Computed values

Calculations on rock-salt AgF in Fm-3m with DFT (PBEsol) yield a D(E) averaged from about 0.2 eV below to about 0.2 eV above E<sub>F</sub> of 0.641 states/eV per atom and a mean Fermi velocity ⟨v<sub>F</sub>⟩ of 1.868 10⁵ m/s.

Calculations on a (11-20)-oriented surface of trigonal Li<sub>2</sub>UN<sub>2</sub> in P-3m1 (8.6 Å thick) with DFT (r2SCAN) yield a D(E) averaged from about 0.2 eV below to about 0.2 eV above E<sub>F</sub> of 0.236 states/eV per atom, a spin polarisation in the vicinity of the Fermi level of 99.83 % and a maximum atom-resolved spin moment of 2.159 μ_B.